DFT results

ZnBa2N2 (space group I4/mmm) | PBEsol, on the structure from B3LYP, of the electrons alone, at long wavelengths | refractive index n (PBEsol): 2.660 | birefringence Δn calculated with PBEsol: 0.674
lithium borocarbide (space group P63/mmc) | PBEsol, on the structure from HSE06, of the electrons alone, at long wavelengths | refractive index n (PBEsol): 3.448 | birefringence Δn calculated with PBEsol: 0.527
wolframite-type nickel tungsten oxide | PBEsol, on the structure from r2SCAN+U, of the electrons alone, at long wavelengths | refractive index n (PBEsol): 2.975 | birefringence Δn calculated with PBEsol: 0.234
Mn2O(BO3) (space group P21/c) | PBEsol, on the structure from r2SCAN+U, of the electrons alone, at long wavelengths | refractive index n (PBEsol): 2.655 | birefringence Δn calculated with PBEsol: 0.617
Ru2SrO6 (space group P-31m) | PBEsol, on the structure from r2SCAN, of the electrons alone, at long wavelengths | refractive index n (PBEsol): 4.387 | birefringence Δn calculated with PBEsol: 2.711
monoclinic aluminum orthoniobate (space group C2/m) | PBEsol, on the structure from r2SCANh, of the electrons alone, at long wavelengths | refractive index n (PBEsol): 2.044 | birefringence Δn calculated with PBEsol: 0.139